crystal, system, functional, Al-H-Al angle [degrees]
sapphire (Al2O3), "vacancy–H complex (V_O–H_i), charge -3, C1 symmetry, atom: the defect's H, with 2 Al as neighbours", r²SCAN, 106